{"compound": "gas-phase ligand exchange between MoH2Cl3 and SiH4 to form MoH3Cl2 and SiH3Cl", "method": "PBE0-D3(BJ) on a saddle from the learned potential OrbMol-v2", "remark": "not checked against measurements; DFT didn't confirm this saddle", "transition-state electronic energy relative to the separated reactants (doublet path) [kJ/mol]": 44.3}
{"compound": "vapor-phase conversion of RuF5 to Ru(N(CH3)2)F4 by ligand exchange with SiH3N(CH3)2 (byproduct SiH3F)", "method": "PBE0-D3(BJ) on a saddle from the learned potential OrbMol-v2", "remark": "not checked against measurements; DFT didn't confirm this saddle", "transition-state electronic energy relative to the separated reactants (doublet path) [kJ/mol]": -72.0}
{"compound": "CoCl2 + SiH2Cl2 → CoH(SiHCl2)Cl2 (gas phase, oxidative addition)", "method": "r2SCAN-D4 on a saddle from the learned potential OrbMol-v2", "remark": "not checked against measurements; DFT didn't confirm this saddle", "transition-state electronic energy relative to the separated reactants (quartet path) [kJ/mol]": 171.4}
{"compound": "gas-phase addition of NH3 to copper mono(acetylacetonate) affording CuH(acac)(NH2)", "system": "acac: acetylacetonate", "method": "PBE0-D3(BJ) on a saddle from the learned potential OrbMol-v2", "remark": "not checked against measurements; DFT didn't confirm this saddle", "transition-state electronic energy relative to the separated reactants (singlet path) [kJ/mol]": 78.6}
{"compound": "the gas-phase protolysis RuCl4 + HI → RuCl3I + HCl", "method": "r2SCAN-D4 on a saddle from the learned potential OrbMol-v2", "remark": "not checked against measurements; DFT didn't confirm this saddle; a ground state's spin is unsure", "transition-state electronic energy relative to the separated reactants (singlet path) [kJ/mol]": 27.6}
{"compound": "gas-phase abstraction Ru(C2H5)Cp(CO)2 + Cl → Ru(CH3CH)Cp(CO)2 + HCl", "method": "PW6B95-D3(BJ) on a saddle from the learned potential OrbMol-v2", "remark": "not checked against measurements; DFT didn't confirm this saddle", "transition-state electronic energy relative to the separated reactants (doublet path) [kJ/mol]": -65.0}
{"compound": "gas-phase protolysis Rh(hfac)(CO)2 + (CH3)2NNH2 → Rh(CH3N(CH3)NH)(CO)2 + Hhfac", "system": "Hhfac: hexafluoroacetylacetone (enol), hfac: hexafluoroacetylacetonate", "method": "ωB97M-V on a saddle from the learned potential OrbMol-v2", "remark": "not checked against measurements; DFT didn't confirm this saddle", "transition-state electronic energy relative to the separated reactants (singlet path, step 2 of 2) [kJ/mol]": 24.6}
{"compound": "gas-phase ligand exchange Mo(CH2CHCH2)Cp(CO)2 + SiH2I2 → MoCpI(CO)2 + SiH2ICH2CHCH2", "method": "r2SCAN-D4 on a saddle from the learned potential OrbMol-v2", "remark": "not checked against measurements; DFT didn't confirm this saddle", "transition-state electronic energy relative to the separated reactants (singlet path) [kJ/mol]": 115.4}
{"compound": "the gas-phase ligand exchange Ti(CH3)Cl3 + AlI3 → TiCl3I + Al(CH3)I2", "method": "PBE0-D3(BJ) on a saddle from the learned potential OrbMol-v2", "remark": "not checked against measurements; DFT didn't confirm this saddle", "transition-state electronic energy relative to the separated reactants (singlet path) [kJ/mol]": 6.3}
{"compound": "RuH2(PF3)3 + SiH2Cl2 → RuH3(SiHCl2)(PF3)3 (gas phase, oxidative addition)", "method": "PW6B95-D3(BJ) on a saddle from the learned potential OrbMol-v2", "remark": "not checked against measurements; DFT didn't confirm this saddle", "transition-state electronic energy relative to the separated reactants (singlet path, step 2 of 2) [kJ/mol]": -105.2}
{"compound": "gas-phase ligand exchange Cu(P(CH3)3)(acac) + Si2H6 → CuH(P(CH3)3) + CH3C(O)CHC(CH3)OSiH2SiH3", "system": "acac: acetylacetonate", "method": "PBE0-D3(BJ) on a saddle from the learned potential OrbMol-v2", "remark": "not checked against measurements; DFT didn't confirm this saddle", "transition-state electronic energy relative to the separated reactants (singlet path) [kJ/mol]": 60.9}
{"compound": "gas-phase ligand exchange between RhH2Cl and BH3 to form RhH3 and BH2Cl", "method": "PW6B95-D3(BJ) on a saddle from the learned potential OrbMol-v2", "remark": "not checked against measurements; DFT didn't confirm this saddle", "transition-state electronic energy relative to the separated reactants (singlet path) [kJ/mol]": -108.1}